DFT results

Calculations on Zr2Au2In (201) [P4/mbm] (Au termination above Zr) with r2SCAN yield an isotropic part of the surface stress tensor (positive for tension) of 1.3 N/m. With r2SCAN, we obtain for Zn3BeS4 (100) [P-43m] (half a layer of Zn termination above 2 S) an isotropic part of the surface stress tensor (positive for tension) of -0.4 N/m. Calculations on BaSnSb2 (100) [I4/mcm] (Sb termination above BaSn) with r2SCAN+rVV10 yield an isotropic part of the surface stress tensor (positive for tension) of 0.5 N/m. Calculations on silver hexafluorotantalate (001) [P42/mcm] (half a layer of Ag termination above 2 F) with r2SCAN yield an isotropic part of the surface stress tensor (positive for tension) of -0.2 N/m. With r2SCAN, we obtain for Ca3Cu4Si4 (010) [Immm] (Ca3Cu4Si4 termination above Ca3Cu4Si4) an isotropic part of the surface stress tensor (positive for tension) of 0.5 N/m. Calculations on La3Pd2ZnIn3 (10-10) [P-62m] (La termination above Pd) with r2SCAN yield an isotropic part of the surface stress tensor (positive for tension) of 1.0 N/m. With r2SCAN, we obtain for Ta3Si2 (201) [P4/mbm] (Si termination above Ta) an isotropic part of the surface stress tensor (positive for tension) of 2.4 N/m. Calculations on the (101) surface of La2N2Se [C2/c] (ending in La over N2Se) with r2SCAN yield an isotropic part of the surface stress tensor (positive for tension) of 1.8 N/m. Calculations on Chevrel-phase TlMo6S8 (10-11) (half a layer of Tl termination above S) with r2SCAN yield an isotropic part of the surface stress tensor (positive for tension) of 0.3 N/m. Calculations on YCo2B2 (001) [I4/mmm] (half a layer of Y termination above B) with r2SCAN yield an isotropic part of the surface stress tensor (positive for tension) of 1.1 N/m. With r2SCAN, we obtain for Ba3Te4O11 (01-1) [P-1] (O termination above O, half a layer of O, Te and Te) an isotropic part of the surface stress tensor (positive for tension) of 0.2 N/m. Calculations on VCr2Ga (100) [Ama2] (half a layer of Cr termination above VCrGa, pattern: 2 of 2 that end so) with r2SCAN yield an isotropic part of the surface stress tensor (positive for tension) of 0.9 N/m. Calculations on ScTi5N4 (001) [C2/m] (half a layer of Ti termination above Ti and N) with r2SCAN yield an isotropic part of the surface stress tensor (positive for tension) of -0.4 N/m. Calculations on the (112) surface of Ag3Sn [I4/mmm] (ending in Ag3Sn over Ag3Sn) with r2SCAN yield an isotropic part of the surface stress tensor (positive for tension) of 2.3 N/m. Calculations on the (10-10) surface of La3P2Te [P-3m1] (ending in La (out of LaP) over P (out of LaP) and LaTe) with r2SCAN+rVV10 yield an isotropic part of the surface stress tensor (positive for tension) of 0.4 N/m. With r2SCAN, we obtain for SrAu2Ga2 (100) [P4/nmm] (SrAu2Ga2 termination above SrAu2Ga2) an isotropic part of the surface stress tensor (positive for tension) of 0.9 N/m.